{"formula": "In4AlP4Sb", "sg": "I-4", "case": "(100) surface, 4.7 Å film", "xc": "MACE-MPA-0 (machine-learned potential)", "surface energy [J/m2]": 0.81}
{"formula": "MoVS4", "sg": "P-6m2, No. 187", "case": "neutral vanadium vacancy, 24 atoms/cell", "xc": "PBE+D3(BJ)", "density of states within about 0.4 eV of the Fermi level [states/eV per atom]": 0.297}
{"formula": "Cs4SnPbCl12", "sg": "P4/mmm, No. 123", "xc": "PBE+D3", "remark": "doubtful", "hole mass (harmonic mean over directions) [m_e]": 1.755}
{"formula": "Ru", "case": "(0001) film, about 8 Å thick, with Co for the outermost Ru", "xc": "PBEsol", "density of states within about 0.2 eV of the Fermi level [states/eV per atom]": 1.359, "spin polarisation near the Fermi level [%]": -31.59, "largest spin moment on one atom [μB]": 1.742}
{"formula": "ordered CdS0.8Te0.2(11-20) surface", "sg": "R3m, No. 160", "case": "slab thickness = 6.3 Å", "xc": "PBEsol", "electron affinity [eV]": 4.06}
{"formula": "Na3I2Br(11-20) surface", "sg": "P-6m2, No. 187", "case": "slab thickness = 4.3 Å", "xc": "HSE06", "ionization potential [eV]": 7.26}
{"formula": "ordered In0.5Ga0.5Se", "sg": "P2/m, No. 10", "xc": "SevenNet-l3i5 (machine-learned potential)", "volume [Å³/atom]": 24.5}
{"formula": "SnPtS2Se2", "sg": "P2/m, No. 10", "case": "2D form, 1L", "xc": "PBE+D3(BJ)", "formation energy [eV/atom]": -0.35}
{"formula": "VSe2", "case": "Nb substituting for V in a sheet, under +1.5% of biaxial strain in its plane, 14.3% Nb", "xc": "PBEsol", "remark": "not the ground state; doubtful", "net spin moment of the cell [μB]": 3.049, "largest spin moment on one atom [μB]": 0.510}
{"formula": "ZnP2", "sg": "P41212", "case": "(001) surface, 4.6 Å film", "xc": "PBEsol", "mean distance to the nearest neighbour [Å]": 2.215, "distance between the film's outermost nuclei [Å]": 2.788, "shortest distance between two atoms [Å]": 2.171}
{"formula": "Li5NCl2", "sg": "P2/m, No. 10", "xc": "MACE-MPA-0 (machine-learned potential)", "formation energy [eV/atom]": -1.13}
{"formula": "LaAuGe(11-20) surface", "sg": "P63mc, No. 186", "case": "slab thickness = 6.7 Å", "xc": "WC", "remark": "doubtful: it includes the strain energy of another functional's geometry", "surface energy [J/m2]": 1.40}